Calculated properties

Within CCSD(T)//ωB97X-D3(BJ), the gas-phase dissociative electron attachment e⁻ + SiCpH3 → SiCpH2⁻ + H (remark: not checked against measurements) is found to have a thermochemical onset at 0 K of 2.29 eV. The silicon–hafnium complex ($\mathrm{Si_{Zr}}$–$\mathrm{Hf_{Zr}}$) in monoclinic ZrO$_{2}$ (P2$_{1}$/c) (q = 0, point group C1) was studied in r²SCAN (remark: the structure may be metastable in r2SCAN), where its interatomic distance d_Si–O from the defect Si, averaged over 3 adjacent O atoms equals 1.656 Å and its net μ$_{spin}$ equals 0 μB. the dissociation of adsorbed CH$_{2}$CHCH into adsorbed C$_{2}$H$_{2}$ and CH$_{2}$ on the Al-terminated Ni$_{2}$Al$_{3}$(10$\bar{1}$1) surface was studied in rev-vdW-DF2, where its C–C separation in the transition state of the bond undergoing scission equals 2.06 Å, its modulus of the imaginary harmonic frequency of the transition structure on a rigid slab equals 345 cm-1, its q$_{ads}$(TS), net Bader charge equals -3.05 e and its ZPE difference between transition state and initial state equals -0.12 eV. Within r²SCAN, an O atom (bonded to 3 In and 1 Zn; 2.82 Å from the defect) at an O vacancy with one H 2.1 Å away (charge -1; as H on metal; the missing O was bonded to 3 In and 1 Zn; the metals nearest to the vacant site are Zn at 1.7 Å, In at 1.7 Å, In at 2.1 Å, In at 2.6 Å and Zn at 3.6 Å) in amorphous 2:1:2 indium-gallium-zinc oxide (remark: not checked against measurements; a learned potential made the glass; it may ionize in a larger cell; metals trap two of the electrons, and in HSE06 such forms are almost never as stable as charge +1; without the cell's charged background, about 0.2 eV higher per unit of positive charge; with the core hole its sign may differ) is found to have an O 1s binding energy shift without final-state effects, relative to the O average in the defect-free film of 0.01 eV and a change in the atom's initial-state O 1s binding energy on introducing the defect of 0.36 eV. gaseous NiH(iPr-amd) (name: (N,N'-diisopropylacetamidinato)hydridonickel) was studied in r²SCAN-D4//ωB97X-D3(BJ) (remark: not checked against measurements; a ground state's spin is unsure), where its first adiabatic ionization energy equals 6.98 eV. gaseous MoCpMe2 (name: (cyclopentadienyl)dimethylmolybdenum) was studied in G0W0@ωB97X-D3(BJ)//ωB97X-D3(BJ) (remark: not checked against measurements; a ground state's spin is unsure), where its binding energy of occupied level 1, counted from the highest, with levels of like energy grouped equals 7.0 eV, its binding energy of occupied level 2, counted from the highest, with levels of like energy grouped equals 8.0 eV, its binding energy of occupied level 3, counted from the highest, with levels of like energy grouped equals 8.2 eV, its binding energy of occupied level 4, counted from the highest, with levels of like energy grouped equals 8.5 eV, its binding energy of occupied level 5, counted from the highest, with levels of like energy grouped equals 8.7 eV and its binding energy of occupied level 6, counted from the highest, with levels of like energy grouped equals 9.0 eV. Chromium diffusion by exchange with a vacancy in Ta$_{2}$N (P$\bar{3}$1m) (substitutional on the Ta site, paired with V_Ta) was studied in RPBE on r²SCAN geometries, where its μ(Cr) in the lowest-energy state equals 1.67 μB. the reaction Co(iPr-amd)2* → Co(CH3CH(CH3)NC(CH2)NCH(CH3)CH3)(iPr-amd)* + H* on Si-terminated CoSi2(111) precovered with 6.1 Co per nm² (1.49 nm² cell, iPr-amd: N,N'-diisopropylacetamidinate) was studied in rev-vdW-DF2 (remark: this method missed its lab check on clean surfaces' barriers; the program warned about an electronic state), where its forward activation barrier from the adsorbed reactant equals 0.85 eV and its saddle-point energy with respect to the gaseous reactant equals -3.03 eV.